Calculated properties

When the recoil ejection of Zr from the surface of hydroxylated monoclinic ZrO2 (-111) surface with a bridging-OH density of 4.5 nm⁻² (kick along the outward normal to the Zr atom, which has 6 Zr-O bonds to the surface and lies 2.05 Å below the highest atom, 1.33 nm² cell at 0 K, one trajectory after a recoil of 23.0 eV, the departing fragment being the kicked atoms with any ligands that hung on them, less any that have broken away) is calculated with r2SCAN molecular dynamics (remark: may be off, as the trajectory didn't conserve energy well), the surface-ward force on the departing fragment at 90.88 fs is 0.67 eV/Å, the surface-ward force on the departing fragment at 131.77 fs is 2.64 eV/Å, the surface-ward force on the departing fragment at 166.27 fs is 0.15 eV/Å and the surface-ward force on the departing fragment at 192.8 fs is -2.62 eV/Å. We ran r2SCAN+rVV10 on the reaction N-AlCl2* + NH3 + NH3 → N-AlCl(NH2)* + NH3·HCl (co-reactant's ligand exchange; following N-H* + AlCl3 → N-AlCl2* + HCl; the grafted Al is bonded to one N and two NH2 of the surface) on (0001) surface of β-Si3N4 covered by 6.0 NH2 and 6.0 NH per nm² (1.50 nm² simulation cell) (remark: other bonds change too; the saddle covers only part of the step) and found that its ΔE_ZPE of the barrier from an intermediate is -0.10 eV and its difference in zero-point energy between the transition state and the separated reactants is 0.13 eV.